First-principles data

Crystal  Theory  Remark  Lowest hopping diffusion barrier [eV]
isolated Ru adatom on Cu(111) under 1.5% biaxial compressive strain  DFT-PBEsol  not checked against measurements  0.015